Formula; Space group; Case; Theory; E_vac − E_CBM [eV]
RhSbSe4; C2/m, monoclinic; freestanding sheet, 4 layers; DFT (LDA); 5.05